First-principles data

Calculations on the reaction triazole → C2H2N3* + H* (by C-H scission; triazole = 1,2,4-triazole) on clean tungsten (110) surface (1.13 nm² cell) with r2SCAN+rVV10 (remark: not checked against measurements) yield a reaction energy to the adsorbed products, relative to the separated reactants of -2.93 eV.
With rev-vdW-DF2, we obtain for the formation of Cu(acac)* and P(CH3)3* from the adsorbed acetylacetonato complex Cu(P(CH3)3)(acac) on Cu(111) (acac: acetylacetonate) (remark: this method puts whole depositions too far uphill) a reaction energy with each species adsorbed separately of -0.07 eV.